Computed values

Si, pair made of substitutional As and substitutional Zn, charge +1, spin 1, about C3v symmetry, nucleus: Si with 4 Si at 2.35 to 2.36 Å, 7.7 Å from the atom with the most spin, mean of 6 alike
functional: DD-PBE0 on HSE06 geometries
remark: the ground state is unsure; probably depends on the cell's size
net spin on the atom (in its Voronoi cell): 0.015 electrons